DFT results

Within r2SCAN+rVV10, a Mo atom (in Cl3Mo; bonded to 3 Cl, and to 4 W of the surface) of the adsorbed product of the step MoCl4* → MoCl3* + Cl* (earlier: MoCl5 dissociates at its bond to Cl) on adsorbate-free W (110) facet (at a coverage of 0.88/nm²) (remark: the product may have lower forms) is found to have a shortest Mo–Cl bond length of 2.39 Å, a length of the longest molybdenum–chlorine bond of 2.71 Å, a shortest Mo(adsorbate)–W(surface) bond length of 2.51 Å, a largest Mo(adsorbate)–W(surface) bond distance of 3.28 Å and a vertical offset Δz from the highest non-H atom of the pre-adsorption surface of 2.0 Å. A Mo atom (in Cl4Mo; bonded to 4 Cl, and to 2 O of the surface) of the adsorbed product of the step O-H* + MoCl5 → O-MoCl4* + HCl on hydroxylated monoclinic HfO2(-111), with 2.3 terminal OH and 2.3 bridging OH per nm² (coverage 0.76 per nm²) was studied in r2SCAN+rVV10 (remark: the product may have lower forms), where its shortest Mo–Cl bond length equals 2.29 Å, its length of the longest molybdenum–chlorine bond equals 2.61 Å, its shortest Mo(adsorbate)–O(surface) bond length equals 1.68 Å, its largest Mo(adsorbate)–O(surface) bond distance equals 2.08 Å and its vertical offset Δz from the highest non-H atom of the pre-adsorption surface equals 1.0 Å. A Mo atom (in Cl4Mo; bonded to 4 Cl, and to Ru of the surface) of the adsorbed product of the step MoCl5 → MoCl4* + Cl* on adsorbate-free Ru (0001) facet (at a coverage of 0.99/nm²) was studied in r2SCAN+rVV10 (remark: the product may have lower forms), where its shortest Mo–Cl bond length equals 2.43 Å, its length of the longest molybdenum–chlorine bond equals 2.47 Å, its distance from adsorbate Mo to the bonded surface Ru atom equals 2.18 Å and its vertical offset Δz from the highest non-H atom of the pre-adsorption surface equals 2.2 Å. Within r2SCAN+rVV10, a Mo atom (in Cl4Mo; bonded to 4 Cl, and to 5 Co of the surface) of reacted MoCl5 (split into Cl4Mo (on Co) and Cl (on Co)) on adsorbate-free Co (0001) facet (at a coverage of 1.19/nm²) (remark: other products may be lower) is found to have a shortest Mo–Cl bond length of 2.41 Å, a length of the longest molybdenum–chlorine bond of 2.51 Å, a shortest Mo(adsorbate)–Co(surface) bond length of 2.20 Å, a largest Mo(adsorbate)–Co(surface) bond distance of 3.08 Å and a vertical offset Δz from the highest non-H atom of the pre-adsorption surface of 2.0 Å.